Calculated properties

r²SCAN predicts that CaCrRh₂ [P4/mmm, tetragonal] has an enthalpy of formation of -0.1 eV per atom.

PBEsol gives La₂PdAuAg₄ [P1, triclinic] (ordering with P1 symmetry, 33% of pairs unlike) an enthalpy of formation of -0.4 eV per atom.

PET-OMat-S (machine-learned potential) predicts that NiAu₅Ga₂Bi₂ [P3m1, trigonal] (remark: doubtful: it relaxed to a cell whose proportions differ from the given one's by over 8%) has an enthalpy of formation of 0.0 eV per atom.

r2SCAN+rVV10 gives Y₂NiPdSn [Imm2, orthorhombic] (remark: doubtful: it includes the strain energy of another functional's geometry) an enthalpy of formation of -0.8 eV per atom.

r²SCAN predicts that BaAl₂Mn₂O₈ [P3̄, trigonal] has an enthalpy of formation of -2.5 eV per atom.

PBEsol gives WMoCo [Imm2, orthorhombic] an enthalpy of formation of 0.3 eV per atom.

HSE06 predicts that In₂B₂As₃Sb [Fmm2, orthorhombic] (remark: doubtful: it includes the strain energy of another functional's geometry) has an enthalpy of formation of 0.2 eV per atom.

vdW-DF-cx predicts that W₂TiMoS₈ [P3m1, trigonal] (remark: doubtful: it includes the strain energy of another functional's geometry) has an enthalpy of formation of -1.2 eV per atom.

RPA@r2SCAN predicts that YSc2InC [P4/mmm] has an enthalpy of formation of -0.7 eV per atom.

LDA predicts that Ti₄AlSiC₂ [P6̄m2, hexagonal] has an enthalpy of formation of -0.8 eV per atom.

HSE06+D3(BJ) predicts that Ga₆Te₂Se₃S [P3m1, trigonal] has an enthalpy of formation of -0.6 eV per atom.

mBEEF predicts that Pd₇Ni [Fm3̄m, cubic] (spin-polarized, FM) (remark: doubtful: it includes the strain energy of another functional's geometry) has an enthalpy of formation of 0.0 eV per atom.

r²SCAN gives BaCu₄Se₃ [Cmcm, orthorhombic] an enthalpy of formation of -0.7 eV per atom.

MS-PBEl gives TiHfCN [R3m, rhombohedral] an enthalpy of formation of -1.3 eV per atom.

rVV10 gives Bi2GaSbTe6 [Cm] an enthalpy of formation of -0.2 eV per atom.

PET-OMat-S (machine-learned potential) gives K₂BaCd₂Se₄ [C2/m, monoclinic] an enthalpy of formation of -1.1 eV per atom.

r²SCAN predicts that MgLuCu2 [Amm2] has an enthalpy of formation of -0.2 eV per atom.

r²SCAN gives Ti₂Pd₂Co₂ZnAl [P4̄m2, tetragonal] an enthalpy of formation of -0.5 eV per atom.

LDA gives TaVMoGa₄ [I4̄m2, tetragonal] (remark: doubtful: it includes the strain energy of another functional's geometry) an enthalpy of formation of -0.1 eV per atom.

RPA@r2SCAN gives WMoRuCu [Pmm2] an enthalpy of formation of 0.2 eV per atom.

SOGGA11 predicts that Ba₂RhZnSe₆ [Fm3̄m, cubic] (remark: doubtful) has an enthalpy of formation of -0.7 eV per atom.

HSE06 predicts that Sr₂CuMn₃P₄ [P4̄m2, tetragonal] (remark: doubtful: it includes the strain energy of another functional's geometry) has an enthalpy of formation of -0.7 eV per atom.

PET-OMat-S (machine-learned potential) gives Co₃Cu₂AgIn₂ [R3m, rhombohedral] an enthalpy of formation of 0.2 eV per atom.

r²SCAN gives Sc₃RhRu₂Ge₃ [Amm2, orthorhombic] an enthalpy of formation of -0.9 eV per atom.

r²SCAN predicts that MnPt₇ [I4/mmm, tetragonal] (remark: doubtful: it includes the strain energy of another functional's geometry) has an enthalpy of formation of -0.3 eV per atom.

PBEsol predicts that Ga₃Al₅N₇Sb [P3m1, trigonal] has an enthalpy of formation of -1.0 eV per atom.

MACE-MPA-0 (machine-learned potential) predicts that La2HfRh4Ge3 [P-4m2] has an enthalpy of formation of -0.9 eV per atom.

SevenNet-l3i5+D3(BJ) (machine-learned potential) gives C26H17F2NO4 [P-1] an enthalpy of formation of -0.2 eV per atom.

PBEsol predicts that Mn₂Fe₂Ge₂N [C2/m, monoclinic] (remark: doubtful) has an enthalpy of formation of -0.2 eV per atom.

r2SCAN+D3(BJ) predicts that K₂Ag₂CuPdS₄ [Cm, monoclinic] (remark: doubtful: it includes the strain energy of another functional's geometry) has an enthalpy of formation of -0.6 eV per atom.

r²SCAN gives Li₂LaNi [Cmcm, orthorhombic] an enthalpy of formation of 0.0 eV per atom.

PET-OMat-S (machine-learned potential) predicts that Sr2Au2InGa5 [C2] has an enthalpy of formation of -0.5 eV per atom.